| Compound | Symmetry | Functional | α_c (300 K, MLIP) [ppm/°C] |
|---|---|---|---|
| Sc4As3Se | Cmmm, no. 65 | a learned potential, quasi-harmonic to first order, on a structure that the potential relaxed and DFT didn't | 9.8 |